With ωB97M-V//ωB97X-D3(BJ), we obtain for the gas-phase silylation reaction ZnCl₂ + SiH₄ → Zn(SiH₃)Cl + HCl (remark: not checked against measurements) an activation enthalpy at 298 K (from separated reactants, singlet path) of 160.3 kJ/mol.
Calculations on the gas-phase reaction AlH2(OH) → AlH + H2O with r²SCAN-D4//PBE0-D3(BJ) (remark: not checked against measurements) yield an activation enthalpy at 298 K (one step) of 294.0 kJ/mol.
With PBE0-D3(BJ), we obtain for the gas-phase reaction ZnCl(NEtMe) → ZnHCl + MeN=CHMe (remark: not checked against measurements) an activation enthalpy at 298 K (one step) of 170.3 kJ/mol and an activation entropy at 298 K and 1 bar (one step) of -5 J/(mol K).
With PW6B95-D3(BJ)//ωB97X-D3(BJ), we obtain for the gas-phase oxidative addition Pt(acac)2 + Si2H6 → Pt(SiH3)2(acac)2 (acac: acetylacetonate) (remark: the same calculation in ωB97M-V missed its lab check on activation energies) an activation enthalpy at 298 K (from separated reactants, singlet path) of 101.6 kJ/mol.
With CCSD(T)//ωB97X-D3(BJ), we obtain for the gas-phase abstraction SnCl2 + H → SnCl + HCl (remark: the same calculation in ωB97M-V missed its lab check on activation energies; its basis overbinds saddles with such heavy atoms, so the barrier is probably too low) an activation enthalpy at 298 K (from separated reactants, doublet path) of -8.2 kJ/mol.
With r²SCAN-D4//PBE0-D3(BJ), we obtain for the gas-phase reaction Al(C2H5)2(CH3) → AlH(C2H5)(CH3) + C2H4 (remark: the same calculation in ωB97M-V missed its lab check on main-group barriers; the saddle lies below the separated products) an activation enthalpy at 298 K (one step) of 108.4 kJ/mol.
Calculations on the gas-phase insertion MoO2Cl2 + SiF2 → MoO2(SiClF2)Cl with PBE0-D3(BJ)//ωB97X-D3(BJ) (remark: the same calculation in ωB97M-V missed its lab check on activation energies; a lower saddle may exist) yield an activation enthalpy at 298 K (from separated reactants, singlet path) of -6.2 kJ/mol.
With r²SCAN+rVV10//PBE0-D3(BJ), we obtain for the gas-phase reaction Co(EtCp)2 → Co + [CH3][CH2][C]1[CH][CH][CH]([CH]2[CH][CH][CH][C]2[CH2][CH3])[CH]1 (remark: the same calculation in ωB97M-V missed its lab check on main-group barriers; the saddle lies below the separated products; a ground state's spin is unsure; a bond opens before this saddle, over an unknown barrier; the products need a change of spin) an activation enthalpy at 298 K (one step) of 269.5 kJ/mol.
Calculations on the gas-phase reaction SiH3Cl + H2O → SiH3(OH) + HCl with r²SCAN-D4//PBE0-D3(BJ) (remark: not checked against measurements; the barrier from the reactants' complex may be much higher) yield an activation enthalpy at 298 K (one step, from separated reactants) of 74.3 kJ/mol.
With CCSD(T)//PBE0-D3(BJ), we obtain for the gas-phase reaction EtCpH → cyclo[C(CHCH3)CHCHCHCH] + H2 (EtCpH: 1-ethylcyclopentadiene) (remark: the same calculation in ωB97M-V missed its lab check on main-group barriers) an activation enthalpy at 298 K (one step) of 408.7 kJ/mol.
Calculations on the gas-phase reaction Al(C2H5)F2 → AlHF2 + C2H4 with optB88-vdW//PBE0-D3(BJ) (remark: the same calculation in ωB97M-V missed its lab check on main-group barriers) yield an activation enthalpy at 298 K (one step) of 145.3 kJ/mol.
Calculations on the oxidative addition reaction Pt(PF₃)₃ + HCl → PtHCl(PF₃)₃ in the gas phase with PBE0-D3(BJ)//ωB97X-D3(BJ) (remark: the same calculation in ωB97M-V missed its lab check on activation energies) yield an activation enthalpy at 298 K (from separated reactants, singlet path) of 42.1 kJ/mol.
Calculations on the gas-phase reaction SiCl3(CH2CH2CH3) + SiH3OSiOSiH3 → SiCl(OSiH3)2(SiCl2(CH2CH2CH3)) (second reactant: a molecular model of a twofold Si, which is a silylene; surface modeled: silica) with r²SCAN-D4//ωB97X-D3(BJ) (remark: not checked against measurements) yield an activation enthalpy at 298 K (from separated reactants, singlet path) of 33.2 kJ/mol.
With PBE0-D3(BJ), we obtain for the gas-phase reaction Zr(MeCp)2Me(OMe) → Zr(MeCp)2HMe + HCHO (remark: not checked against measurements; the saddle lies below the separated products) an activation enthalpy at 298 K (one step) of 228.0 kJ/mol and an activation entropy at 298 K and 1 bar (one step) of -14 J/(mol K).
With ωB97M-V//PBE0-D3(BJ), we obtain for the gas-phase reaction Al(CH3CH(CH2)CH3)2(iPr-amd) → AlH(CH3CH(CH2)CH3)(iPr-amd) + CH3C(CH2)CH3 (iPr-amd: N,N'-diisopropylacetamidinate) (remark: this method missed its lab check on main-group barriers) an activation enthalpy at 298 K (one step) of 186.3 kJ/mol.
Calculations on the gas-phase reaction AlMe2(iPr) → AlHMe2 + propene with ωB97M(2)//PBE0-D3(BJ) (remark: the same calculation in ωB97M-V missed its lab check) yield an activation enthalpy at 298 K (one step) of 129.4 kJ/mol.
With PW6B95-D3(BJ)//ωB97X-D3(BJ) (ωB97X-V for some structures), we obtain for the gas-phase silylation reaction MoOCl₄ + SiHCl₃ → MoO(SiCl₃)Cl₃ + HCl (remark: not checked against measurements) an activation enthalpy at 298 K (from separated reactants, singlet path) of 128.6 kJ/mol.
With rev-vdW-DF2//PBE0-D3(BJ), we obtain for the gas-phase reaction Al(CH3CH(CH2)CH3)2(acac) → Al(CH3C(O)CHC(CH2)O)(CH3CH(CH2)CH3) + CH3CH(CH3)CH3 (acac: acetylacetonate) (remark: the same calculation in ωB97M-V missed its lab check on main-group barriers) an activation enthalpy at 298 K (one step) of 196.9 kJ/mol.
With ωB97M-V//ωB97X-D3(BJ), we obtain for the metathesis reaction WOCl₄ + SiH₂Cl₂ → WH(O)Cl₃ + SiHCl₃ in the gas phase (remark: not checked against measurements) an activation enthalpy at 298 K (from separated reactants, singlet path) of 71.8 kJ/mol.
With ωB97M-V//PBE0-D3(BJ), we obtain for the gas-phase reaction Rh(acac)3 + H2 → RhH(acac)2 + Hacac (acac: acetylacetonato) (remark: not checked against measurements; oxidative addition wasn't searched) an activation enthalpy at 298 K (one step, from separated reactants) of 157.9 kJ/mol, a Gibbs energy of activation at 298 K and 1 bar (one step, from separated reactants) of 184 kJ/mol, a Gibbs energy of activation at 500 K and 1 bar (one step, from separated reactants) of 203 kJ/mol and a Gibbs energy of activation at 700 K and 1 bar (one step, from separated reactants) of 221 kJ/mol.
With r²SCAN-D4//ωB97X-D3(BJ), we obtain for the gas-phase proton-transfer reaction ZrCl₄ + H₂O₂ → Zr(OOH)Cl₃ + HCl (remark: the same calculation in ωB97M-V missed its lab check on activation energies; the saddle lies below the separated products) an activation enthalpy at 298 K (from separated reactants, singlet path) of -18.1 kJ/mol.
Calculations on the gas-phase reaction V(NEt2)4 → V(NHEt)(NEt2)3 + C2H4 with PBE0-D3(BJ) (remark: not checked against measurements) yield an activation enthalpy at 298 K (one step) of 256.7 kJ/mol and an activation entropy at 298 K and 1 bar (one step) of -9 J/(mol K).
With CCSD(T)//ωB97X-D3(BJ), we obtain for the gas-phase proton-transfer reaction BCl₃ + CH₃CH(CH₃)OH → BCl₂OCH(CH₃)₂ + HCl (remark: the same calculation in ωB97M-V missed its lab check on activation energies) an activation enthalpy at 298 K (from separated reactants, singlet path) of 18.7 kJ/mol.
Calculations on the gas-phase reaction NbH5 + NH3 → NbH4(NH2) + H2 with ωB97M-V (remark: not checked against measurements; the reactants first form a complex; the barrier from the reactants' complex may be much higher) yield an activation enthalpy at 298 K (one step, from separated reactants) of -42.0 kJ/mol, a Gibbs energy of activation at 298 K and 1 bar (one step, from separated reactants) of 1 kJ/mol, a Gibbs energy of activation at 500 K and 1 bar (one step, from separated reactants) of 31 kJ/mol, a Gibbs energy of activation at 700 K and 1 bar (one step, from separated reactants) of 60 kJ/mol and an activation entropy at 298 K and 1 bar (one step, from separated reactants) of -146 J/(mol K).
Calculations on the gas-phase reaction Ir(EtCp)(cod) → IrH(cod) + cyclo[C(CHCH3)CHCHCHCH] (cod: 1,5-cyclooctadiene) with r²SCAN-D4//PBE0-D3(BJ) (remark: the same calculation in ωB97M-V missed its lab check on main-group barriers; the saddle lies below the separated products) yield an activation enthalpy at 298 K (one step) of 296.8 kJ/mol.
Calculations on the gas-phase reaction Al(Me-amd)(C2H5)2 → AlH(Me-amd)(C2H5) + C2H4 (Me-amd: N,N'-dimethylacetamidinate) with rev-vdW-DF2//PBE0-D3(BJ) (remark: the same calculation in ωB97M-V missed its lab check on main-group barriers) yield an activation enthalpy at 298 K (one step) of 179.7 kJ/mol.
With PW6B95-D3(BJ)//ωB97X-D3(BJ), we obtain for the metathesis reaction BCl₃ + SiH₂Cl₂ → BHCl₂ + SiHCl₃ in the gas phase (remark: not checked against measurements) an activation enthalpy at 298 K (from separated reactants, singlet path) of 86.3 kJ/mol.
Calculations on the gas-phase reaction Al(CH3CH(CH2)CH3)2(N(CH3)2) → Al(CH3CH(CH2)CH3)(N(CH3)2)(CH3) + CH3CHCH2 with RPBE//PBE0-D3(BJ) (remark: the same calculation in ωB97M-V missed its lab check on main-group barriers) yield an activation enthalpy at 298 K (one step) of 159.5 kJ/mol.
Calculations on the gas-phase reaction MoOBr3 + NH3 → MoOBr2(NH2) + HBr with PBE0-D3(BJ) (remark: not checked against measurements; the barrier from the reactants' complex may be much higher) yield an activation enthalpy at 298 K (one step, from separated reactants) of 46.7 kJ/mol and an activation entropy at 298 K and 1 bar (one step, from separated reactants) of -153 J/(mol K).
With ωB97M-V//PBE0-D3(BJ), we obtain for the gas-phase reaction SiMe3(NEt2) + HF → SiMe3F + HNEt2 (remark: not checked against measurements; the barrier from the reactants' complex may be much higher) an activation enthalpy at 298 K (one step, from separated reactants) of 10.9 kJ/mol, a Gibbs energy of activation at 298 K and 1 bar (one step, from separated reactants) of 58 kJ/mol, a Gibbs energy of activation at 500 K and 1 bar (one step, from separated reactants) of 90 kJ/mol and a Gibbs energy of activation at 700 K and 1 bar (one step, from separated reactants) of 123 kJ/mol.
With r²SCAN-D4//PBE0-D3(BJ), we obtain for the gas-phase reaction W(NEtMe)5 → W(NHMe)(NEtMe)4 + C2H4 (remark: not checked against measurements) an activation enthalpy at 298 K (one step) of 223.5 kJ/mol.
Calculations on the gas-phase reaction In(OiPr)3 + H2S → In(OiPr)2(SH) + iPrOH with PBE0-D3(BJ) (remark: not checked against measurements; the reactants first form a complex; the barrier from the reactants' complex may be much higher) yield an activation enthalpy at 298 K (one step, from separated reactants) of -50.5 kJ/mol and an activation entropy at 298 K and 1 bar (one step, from separated reactants) of -153 J/(mol K).